Within rMS-RPBEl, neutral V_W (site 3 of 4) in W2Se3Te (P3m1) (36-atom cell, chemical potentials of the pure elements) (remark: doubtful: it includes the strain energy of another functional's geometry) is found to have a formation energy of 3.47 eV.
Within SevenNet-l3i5 (machine-learned potential), neutral V_Ti (next to 2 C and 4 O) in Ti4CO5 (P-1) (30-atom cell, chemical potentials of the pure elements) is found to have a formation energy of 3.03 eV.
Within HSE06, neutral Hf_P in HfPd2P2 (P-3m1) (30-atom cell, chemical potentials of the pure elements) (remark: doubtful: it includes the strain energy of another functional's geometry) is found to have a formation energy of 1.67 eV.
Neutral V_Te (site 3 of 7) in W4STe7 (P3m1) (36-atom cell, chemical potentials of the pure elements) was studied in r2SCAN+rVV10, where its formation energy equals 2.74 eV.
Neutral H_i in potassium dichloroiodate(I) (R-3m) (28-atom cell, chemical potentials of the pure elements) was studied in r2SCAN, where its formation energy equals 0.40 eV.
A neutral Se vacancy (next to 2 Hf and 1 Te) in HfTeSe4 (C2/m) (36-atom cell, from the pure elements) was studied in vdW-DF3-opt1 (remark: doubtful: it includes the strain energy of another functional's geometry), where its formation energy equals 1.75 eV.
Neutral V_Na (site 1 of 2) in Na2CdMnCl6 (R3) (30-atom cell, chemical potentials of the pure elements) was studied in PET-OMat-S (machine-learned potential), where its formation energy equals 3.46 eV.
Neutral Ni_Hf in Hf3Zr3NiSb2 (P31m) (27-atom cell, chemical potentials of the pure elements) was studied in PBEsol, where its formation energy equals 1.13 eV.
Within PBEsol, a neutral Cs vacancy in CsRbK2Cl4 (P2/m) (32-atom cell, from the pure elements) is found to have a formation energy of 5.20 eV.
Within SCAN+rVV10, neutral V_Cl in KTlCl2 (P4/mmm) (32-atom cell, chemical potentials of the pure elements) (remark: doubtful: it includes the strain energy of another functional's geometry) is found to have a formation energy of 4.11 eV.
Neutral V_Cd (next to 4 Te) in Cd3Zn5S2Te6 (Cm) (32-atom cell, chemical potentials of the pure elements) was studied in MACE-MPA-0 (machine-learned potential), where its formation energy equals 1.79 eV.
Neutral V_Cr in CrZr2TaC4 (Cmmm) (32-atom cell, chemical potentials of the pure elements) was studied in HSE06 (remark: doubtful: it includes the strain energy of another functional's geometry), where its formation energy equals 5.92 eV.
A neutral Zn vacancy (14-fold site) in TiAu2Zn2 (Cmcm) (30-atom cell, from the pure elements) was studied in LDA (remark: doubtful: it includes the strain energy of another functional's geometry), where its formation energy equals 1.49 eV.
Within PET-MAD-S 1.6 (machine-learned potential), neutral Ti_Pd in Ti2Pt3Pd3 (P63/mmc) (48-atom cell, chemical potentials of the pure elements) is found to have a formation energy of -0.29 eV.
Within HSE06, neutral V_Al (site 3 of 3) in Cu2GaAl3 (P-4m2) (48-atom cell, chemical potentials of the pure elements) (remark: doubtful: it includes the strain energy of another functional's geometry) is found to have a formation energy of 1.95 eV.
Within PBEsol, neutral V_Ga (site 1 of 3) in InGa5P6 (P-4m2) (24-atom cell, chemical potentials of the pure elements) is found to have a formation energy of 4.33 eV.
Neutral V_Al (site 4 of 5) in MoRuCoAl9 (P1) (36-atom cell, chemical potentials of the pure elements) was studied in HSE06 (remark: doubtful: it includes the strain energy of another functional's geometry), where its formation energy equals 1.17 eV.
Neutral F_i in CsGeO6I (P312) (27-atom cell, chemical potentials of the pure elements) was studied in r2SCAN+D3(BJ)-ATM, where its formation energy equals 0.27 eV.
A neutral In vacancy (next to 2 Cl and 4 I) in In4ClI3 (Cmmm) (32-atom cell, from the pure elements) was studied in HSE06 (remark: doubtful: it includes the strain energy of another functional's geometry), where its formation energy equals 0.82 eV.
Within HSE06+D3(BJ), neutral S_Sb in antimony sulfide bromide (Pnma) (24-atom cell, chemical potentials of the pure elements) (remark: doubtful: it includes the strain energy of another functional's geometry) is found to have a formation energy of 2.18 eV.
Within vdW-DF-cx, a neutral Ru interstitial in YRuSi (P4/nmm) (24-atom cell, from the pure elements) (remark: doubtful: it includes the strain energy of another functional's geometry) is found to have a formation energy of 1.16 eV.
Within PBEsol, neutral O_i in hexagonal LaH3O3 (P63/m) (28-atom cell, chemical potentials of the pure elements) is found to have a formation energy of 0.41 eV.
A neutral Ni vacancy (site 1 of 2) in Ti6Ni7Al16 (Fm-3m) (29-atom cell, from the pure elements) was studied in PBEsol, where its formation energy equals 1.75 eV.
A neutral F vacancy (6-fold site) in RbCuF3 (P4/mbm) (30-atom cell, from the pure elements) was studied in PBEsol (remark: doubtful: it relaxed to a cell whose proportions differ from the given one's by over 8%), where its formation energy equals 2.88 eV.
Neutral Ge_Sn (site 4 of 5) in Sn5Ge2Si5 (P3m1) (36-atom cell, chemical potentials of the pure elements) was studied in PET-OMat-S (machine-learned potential), where its formation energy equals -0.15 eV.
Within MACE-MPA-0 (machine-learned potential), neutral Zn_Mg (next to 8 Ba and 6 Mg) in Ba4Mg3Zn (P4/mmm) (32-atom cell, chemical potentials of the pure elements) is found to have a formation energy of -0.17 eV.
Neutral In_As (site 1 of 3) in In5AlAs3Sb3 (Pm) (24-atom cell, chemical potentials of the pure elements) was studied in PET-OMat-S (machine-learned potential), where its formation energy equals 1.55 eV.
Neutral V_Ni (site 1 of 3) in Ba6Ni5O15 (R32) (26-atom cell, chemical potentials of the pure elements) was studied in r2SCAN, where its formation energy equals 4.20 eV.
Within HSE06, neutral V_Sb (site 4 of 4) in In5Ga3As4Sb4 (P1) (32-atom cell, chemical potentials of the pure elements) (remark: doubtful: it includes the strain energy of another functional's geometry) is found to have a formation energy of 2.36 eV.
Neutral V_Se in MoCu3Se4 (P-43m) (32-atom cell, chemical potentials of the pure elements) was studied in MACE-MPA-0 (machine-learned potential), where its formation energy equals 2.57 eV.
A neutral Al interstitial in In3Al2NP4 (Cm) (30-atom cell, from the pure elements) was studied in PET-OMAD-S (machine-learned potential), where its formation energy equals 0.43 eV.
Neutral In_Al in In2AlPAs2 (P-3m1) (24-atom cell, chemical potentials of the pure elements) was studied in PBEsol, where its formation energy equals 0.45 eV.